Calculated properties

InRh₅S₈ [F4̄3m] by PBEsol+U → largest squared electromechanical coupling factor for thickness-shear vibration 0.3 %, thin-film piezo coefficient e31f (max.) 0.16 C/m2, energy-harvesting figure of merit FOM_max 0.16 GPa
Na₃VOS₃ [Cmc2₁], electron transport by HSE06 + spin-orbit coupling → thermoelectric power (TEP) at 900 K with doping of 1e+18 per cubic centimetre -786 μV K⁻¹, thermoelectric power (TEP) at 900 K with doping of 1e+19 per cubic centimetre -587 μV K⁻¹, thermoelectric power (TEP) at 900 K with doping of 1e+20 per cubic centimetre -389 μV K⁻¹, thermoelectric power (TEP) at 900 K with doping of 1e+21 per cubic centimetre -191 μV K⁻¹
PtSe₂O₅ [C2/c] by r²SCAN+rVV10 and r²SCAN → effective LO phonon energy ħω_LO 48 meV
CaYBiSe₄ [P2/m] by r²SCAN+rVV10 → vib. free energy (50 K) 23 meV atom⁻¹, vib. free energy (100 K) 17 meV atom⁻¹, vib. free energy (200 K) -7 meV atom⁻¹, vib. free energy (298 K) -43 meV atom⁻¹, vib. free energy (600 K) -197 meV atom⁻¹, vib. free energy (1000 K) -460 meV atom⁻¹
PrSbO₄ [P2₁/c] by r2SCAN → first moment of the normalized praseodymium partial phonon density of states 142 cm-1, first moment of the normalized antimony partial phonon density of states 239 cm-1, first moment of the normalized oxygen partial phonon density of states 437 cm-1
InSbSe [Pm] by r²SCAN+rVV10 and r²SCAN → position of the strongest infrared absorption band 171 cm-1, integrated intensity of the strongest infrared absorption band 119 km/mol, total integrated IR intensity 330 km/mol, highest polar LO phonon frequency 221 cm-1
melilite-type La₂Be₂GeO₇ by r2SCAN (remark: signs depend on the cell's orientation) → d14 (SHG) 0.44 pm/V
Sn₂IF₃ [Cmcm], hole-type charge carriers by HSE06 + spin-orbit coupling → thermoelectric power (TEP) at 600 K with doping of 1e+18 per cubic centimetre 584 μV K⁻¹, thermoelectric power (TEP) at 600 K with doping of 1e+19 per cubic centimetre 388 μV K⁻¹, thermoelectric power (TEP) at 600 K with doping of 1e+20 per cubic centimetre 214 μV K⁻¹, thermoelectric power (TEP) at 600 K with doping of 1e+21 per cubic centimetre 126 μV K⁻¹